Crystal & Space group & System & Method & Theoretical energy band gap [eV] \\
\hline
BaCaPbBi & Pmmm & - & HSE06 & 0.00 \\
monoclinic MgCu$_{2}$SiSeTe$_{3}$ & Cm & in the MgCu$_{2}$SiSTe$_{3}$ lattice & r2SCAN & 1.12 \\